Computed values

According to rev-vdW-DF2//PBE0-D3(BJ), the gas-phase reaction Mo2O2Cl8 → 2 MoOCl4 (remark: not checked against measurements) has a ΔH_diss(298 K) of 27.6 kJ/mol. At the ωB97M(2)//PBE0-D3(BJ) level, the gas-phase reaction [InMe2(OH)]2 → 2 InMe2(OH) (remark: not checked against measurements) shows an enthalpy of dissociation at 298 K of 201.7 kJ/mol.